{"formula": "alpha-alumina", "sg": "R3̄c, no. 167", "case": "hafnium-on-aluminum substitution, charge 0, spin 1/2, about C3 symmetry, nucleus: Al with 6 O at 1.86 to 2.00 Å, 2.78 Å from the atom with the most spin", "xc": "hybrid DFT (HSE06)", "remark": "the isotropic part lacks core polarization", "a_iso(²⁷Al) [MHz]": -5.62, "axial part b of the aluminum-27 hyperfine interaction (A∥ = A_iso + 2b) [MHz]": 1.14}
{"formula": "wurtzite AlN", "sg": "P63mc", "case": "vacancy of Al, charge 0, spin 3/2, about C3v symmetry, nucleus: Al with 4 N at 1.86 to 1.91 Å, 3.13 Å from the atom with the most spin, mean of 3 alike", "xc": "hybrid DFT (HSE06)", "remark": "the isotropic part lacks core polarization", "a_iso(²⁷Al) [MHz]": -6.80, "axial part b of the aluminum-27 hyperfine interaction (A∥ = A_iso + 2b) [MHz]": 0.32}